Rh2SnGe in Pmmn was studied in r²SCAN, where its absolute value of the nuclear quadrupole coupling constant of germanium equals 26.5 MHz and its frequency of the uppermost Ge NQR line equals 4.31 MHz. KCuHgCl5 in C2/c was studied in r2SCAN+U+rVV10, where its absolute value of the nuclear quadrupole coupling constant of copper equals 94.8 MHz and its frequency of the uppermost Cu NQR line equals 47.4 MHz. Within r²SCAN, NaGd2RuO6 in #14 is found to have an absolute value of the nuclear quadrupole coupling constant of gadolinium of 556 MHz, a frequency of the uppermost Gd NQR line of 304 MHz, a V_zz(Ru) of 2.15 ×10²¹ V/m², a η_Q(Ru) of 0.57, an absolute value of the nuclear quadrupole coupling constant of ruthenium of 23.9 MHz and a frequency of the uppermost Ru NQR line of 6.78 MHz. Within r²SCAN, Na2Cu(AsO4)(CO3) in P21/m is found to have an absolute value of the nuclear quadrupole coupling constant of copper of 17.5 MHz, a frequency of the uppermost Cu NQR line of 9.28 MHz, a V_zz(C) of 2.94 ×10²¹ V/m², a η_Q(C) of 0.33, a V_zz(As) of 1.26 ×10²¹ V/m² and a η_Q(As) of 0.16. Na2Cu(CO3)(SO4) in #11 was studied in r2SCAN+U, where its absolute value of the nuclear quadrupole coupling constant of copper equals 90.7 MHz, its frequency of the uppermost Cu NQR line equals 45.6 MHz, its V_zz(C) equals 3.06 ×10²¹ V/m², its η_Q(C) equals 0.34, its V_zz(S) equals -2.29 ×10²¹ V/m² and its η_Q(S) equals 0.84. Within r²SCAN, Cs2NaAu2 in #15 is found to have an absolute value of the nuclear quadrupole coupling constant of sodium of 2.13 MHz and a frequency of the uppermost Na NQR line of 1.23 MHz. Within r²SCAN, LaTaRu in #129 is found to have an absolute value of the nuclear quadrupole coupling constant of tantalum of 1504 MHz, a frequency of the uppermost Ta NQR line of 322 MHz, a V_zz(Ru) of 2.35 ×10²¹ V/m², a η_Q(Ru) of 0.00, an absolute value of the nuclear quadrupole coupling constant of ruthenium of 26.1 MHz and a frequency of the uppermost Ru NQR line of 7.84 MHz. Within r²SCAN, TaVAl2 in I4/mmm is found to have an absolute value of the nuclear quadrupole coupling constant of vanadium of 5.96 MHz, a frequency of the uppermost V NQR line of 1.28 MHz, a V_zz(Al) of -2.36 ×10²¹ V/m², a η_Q(Al) of 0.00, an absolute value of the nuclear quadrupole coupling constant of aluminum of 8.37 MHz and a frequency of the uppermost Al NQR line of 2.51 MHz. Within r²SCAN, ScIn2NpO8 in #65 is found to have an absolute value of the nuclear quadrupole coupling constant of indium of 219 MHz and a frequency of the uppermost In NQR line of 35.6 MHz. Zr2TiNbN in #123 was studied in r²SCAN, where its absolute value of the nuclear quadrupole coupling constant of titanium equals 62.2 MHz, its frequency of the uppermost Ti NQR line equals 13.3 MHz, its V_zz(Nb) equals 3.07 ×10²¹ V/m², its η_Q(Nb) equals 0.00, its absolute value of the nuclear quadrupole coupling constant of niobium equals 23.7 MHz and its frequency of the uppermost Nb NQR line equals 3.96 MHz. Within r²SCAN, MgAuAl in #189 is found to have an absolute value of the nuclear quadrupole coupling constant of aluminum of 2.01 MHz and a frequency of the uppermost Al NQR line of 0.536 MHz. Within r2SCAN+U+rVV10, RbSrMnCl5 in C2/c is found to have an absolute value of the nuclear quadrupole coupling constant of strontium of 47.8 MHz, a frequency of the uppermost Sr NQR line of 7.96 MHz, a V_zz(Mn) of 1.86 ×10²¹ V/m², a η_Q(Mn) of 0.57, an absolute value of the nuclear quadrupole coupling constant of manganese of 14.9 MHz and a frequency of the uppermost Mn NQR line of 4.22 MHz.